DFT results

BaIn$_{2}$ZrN$_{4}$ in I$\bar{4}$2m, tetragonal by r²SCAN => density 6.24 g/cm³, cohesive energy 4.58 eV/atom
MnOCl in P21/m by r2SCAN+rVV10 => magnetic moment 0.0 μB per atom
CBi in C2/m, monoclinic by r2SCAN+rVV10 => density 7.97 g/cm³, energy above competing phases 36 meV/atom, cohesive energy 5.09 eV/atom, states at Fermi level 0.11 per eV per atom
(2 1 0)-oriented Ti$_{2}$CrMn surface in Fm$\bar{3}$m, cubic by r²SCAN => work function 3.8 eV
Zn$_{2}$TiMoN$_{4}$ in P6$_{3}$/mmc, hexagonal by r²SCAN => volume 12 Å³ per atom
Cu$_{2}$IBr in I$\bar{4}$2d, tetragonal by r²SCAN => density 5.58 g/cm³, energy above competing phases 39 meV/atom, cohesive energy 2.85 eV/atom
Al$_{3}$P$_{3}$N$_{8}$ in P$\bar{1}$, triclinic, nonmagnetic calculation by HSE => formation energy -1.0 eV per atom
Ga$_{2}$SiTe$_{5}$ in P$\bar{3}$m1, trigonal by r2SCAN+rVV10 => formation energy -0.1 eV per atom
AgSn$_{2}$Bi$_{3}$ in R3m, rhombohedral by r2SCAN+rVV10 => density 8.35 g/cm³, energy above competing phases 43 meV/atom, cohesive energy 2.91 eV/atom, states at Fermi level 0.16 per eV per atom
AlHfBO$_{5}$ in P2$_{1}$/c, monoclinic by r²SCAN => density 6.36 g/cm³, energy above competing phases 119 meV/atom, cohesive energy 6.95 eV/atom
iron(II) oxide in P4$_{2}$/mmc, tetragonal by r2SCAN+U => shear modulus 26 GPa, Young's modulus 72 GPa; vs lab value: FeO (cubic, Fm-3m): shear modulus = 46.8 GPa (single crystal, isotropic average, zero-pressure intercept of linear fit below 4.7 GPa, GHz ultrasonic interferometry)
SrCaSc$_{2}$O$_{5}$ in P4/mmm, tetragonal by r²SCAN => volume 14 Å³ per atom
ScTi3Mn8 in R3m by r²SCAN => formation energy -0.1 eV per atom
Mg$_{2}$Ti$_{2}$Se$_{5}$ in P1, triclinic by r2SCAN+rVV10 (remark: the magnetic order is undecided) => largest atomic moment 0.85 μB, size of the spin polarisation at Fermi level 46 %, lead of parallel spins over the best other order -2 meV per magnetic atom
GeSeS in P$\bar{1}$, triclinic by r2SCAN+rVV10 => density 3.58 g/cm³, cohesive energy 3.61 eV/atom; vs lab value: GeSeS (β): density = 3.6 g/cm³ (after shock compression)
(2$\bar{1}$$\bar{1}$2)-oriented chromium(III) telluride surface in P$\bar{3}$1c, trigonal by r²SCAN => work function 5.1 eV